Calculations on the (100) facet of BeHgZn3Te5 (Imm2, #44) (6.4 Å film) with MACE-MPA-0 (machine-learned potential) yield a surface energy γ of 0.20 J m⁻².
With PET-MAD-S 1.6 (machine-learned potential), we obtain for a (010) slab of Au<sub>2</sub>Ag<sub>6</sub>Sb (Immm) (13.0 Å film) a surface energy γ of 0.97 J m⁻².
With HSE06, we obtain for the (110) facet of Ti2Ni2AlBi (I-42d, #122) (4.1 Å film) (remark: doubtful: it includes the strain energy of another functional's geometry) a surface energy γ of 1.71 J m⁻².
Calculations on a (101) slab of ScTi<sub>2</sub>Ga<sub>4</sub> (I4/mmm) (4.2 Å film) with r2SCAN+SOC (remark: doubtful: it includes the strain energy of another functional's geometry) yield a surface energy γ of 1.54 J m⁻².
With r2SCAN, we obtain for a (11-20) slab of WTiSi<sub>2</sub>C<sub>4</sub> (P3m1) (4.7 Å film) a surface energy γ of 2.24 J m⁻².
Calculations on a (100) slab of SrAuGa<sub>2</sub>Sn (Imm2) (4.4 Å film) with mBEEF (remark: doubtful: it includes the strain energy of another functional's geometry) yield a surface energy γ of 0.75 J m⁻².
Calculations on a (11-20) slab of FrLuSe<sub>2</sub> (R-3m) (6.2 Å film) with mBEEF (remark: doubtful: it includes the strain energy of another functional's geometry) yield a surface energy γ of 0.47 J m⁻².
Calculations on a (010) slab of Sr<sub>3</sub>Mg<sub>2</sub>Al<sub>4</sub> (C2/m) (4.8 Å film) with PBEsol yield a surface energy γ of 0.62 J m⁻².
With MACE-MPA-0 (machine-learned potential), we obtain for a (11-20) slab of Na<sub>4</sub>HgP<sub>2</sub> (R-3m) (12.4 Å film) a surface energy γ of 0.43 J m⁻².
Calculations on a (001) slab of NbWMo<sub>2</sub>C<sub>2</sub> (P2<sub>1</sub>) (18.2 Å film) with r2SCAN yield a surface energy γ of 3.29 J m⁻².
With MACE-MPA-0 (machine-learned potential), we obtain for the (110) surface of In2Ti2O7 (C2/m) (5.2 Å film) a surface energy γ of 0.82 J m⁻².
With HISS, we obtain for a (001) slab of VPd (P4/nmm) (5.9 Å film) (remark: doubtful: it includes the strain energy of another functional's geometry) a surface energy γ of 1.75 J m⁻².
With PBEsol, we obtain for a (11-20) slab of Ni<sub>3</sub>AuInBi (P3m1) (8.8 Å film) a surface energy γ of 0.87 J m⁻².
With HSE06, we obtain for a (101) slab of ScHf<sub>4</sub>Rh<sub>5</sub> (P4/mmm) (9.5 Å film) (remark: doubtful: it includes the strain energy of another functional's geometry) a surface energy γ of 2.11 J m⁻².
Calculations on the (11-20) surface of BaLaNi2As2 (P-3m1) (8.2 Å film) with PBEsol yield a surface energy γ of 1.16 J m⁻².
Calculations on a (100) slab of PbSn<sub>4</sub>S<sub>5</sub> (I4) (13.7 Å film) with HISS (remark: doubtful: it includes the strain energy of another functional's geometry) yield a surface energy γ of 0.00 J m⁻².
Calculations on a (100) slab of SrIrCoB<sub>2</sub> (I-4m2) (3.7 Å film) with HSE12s (remark: doubtful: it includes the strain energy of another functional's geometry) yield a surface energy γ of 1.97 J m⁻².
With r2SCAN, we obtain for a (111) slab of L12 Fe<sub>3</sub>Ni (Pm-3m) (8.0 Å film) (remark: doubtful: it includes the strain energy of another functional's geometry) a surface energy γ of 2.11 J m⁻².
With r2SCAN, we obtain for a (11-20) slab of SrPtSb (P-6m2) (9.0 Å film) a surface energy γ of 0.90 J m⁻².
Calculations on a (11-20) slab of CdGaAsS (R3m) (8.1 Å film) with PET-MAD-S 1.6 (machine-learned potential) yield a surface energy γ of 0.53 J m⁻².
Calculations on a (100) slab of RbLiCl<sub>2</sub> (P4/nmm) (7.1 Å film) with PET-MAD-S 1.6 (machine-learned potential) yield a surface energy γ of 0.23 J m⁻².
With MACE-MPA-0 (machine-learned potential), we obtain for a (010) slab of La<sub>3</sub>Ni<sub>3</sub>Ge<sub>2</sub> (Cmcm) (10.3 Å film) a surface energy γ of 0.65 J m⁻².
Calculations on a (110) slab of Pt<sub>3</sub>AuZn<sub>2</sub> (P4/mmm) (10.1 Å film) with PET-MAD-S 1.6 (machine-learned potential) yield a surface energy γ of 1.62 J m⁻².
Calculations on a (001) slab of Ti<sub>3</sub>VC<sub>3</sub> (Cmcm) (8.6 Å film) with HSE06 (remark: doubtful: it includes the strain energy of another functional's geometry) yield a surface energy γ of 1.84 J m⁻².
With r2SCAN+D3(BJ), we obtain for a (110) slab of Ba<sub>2</sub>LaRhO<sub>6</sub> (Fm-3m) (6.0 Å film) (remark: doubtful: it includes the strain energy of another functional's geometry) a surface energy γ of 1.17 J m⁻².
Calculations on a (110) slab of Sc<sub>2</sub>RhPd (P4/mmm) (11.3 Å film) with vdW-DF-cx (remark: doubtful: it includes the strain energy of another functional's geometry) yield a surface energy γ of 1.74 J m⁻².
With PBEsol, we obtain for the (010) surface of NbCuSn (Pnma) (7.8 Å film) a surface energy γ of 1.84 J m⁻².
Calculations on the (100) surface of IrZn8 (I4/mmm) (4.1 Å film) with PET-MAD-S 1.6 (machine-learned potential) yield a surface energy γ of 1.03 J m⁻².
Calculations on a (10-10) slab of Ta<sub>2</sub>Mn<sub>3</sub>Si (P6<sub>3</sub>/mmc) (8.3 Å film) with HSE06 (remark: doubtful: it includes the strain energy of another functional's geometry) yield a surface energy γ of 2.54 J m⁻².
Calculations on the (100) surface of YScAg4 (Cmmm) (5.1 Å film) with r2SCAN yield a surface energy γ of 1.06 J m⁻².
Calculations on a (100) slab of CaFeO<sub>2</sub>Cl (C2/m) (18.7 Å film) with HSE06 (remark: not the ground state; doubtful: it includes the strain energy of another functional's geometry) yield a surface energy γ of 0.81 J m⁻².
Calculations on a (100) slab of PdZrAs<sub>2</sub> (P4/nmm) (3.9 Å film) with PBEsol yield a surface energy γ of 1.24 J m⁻².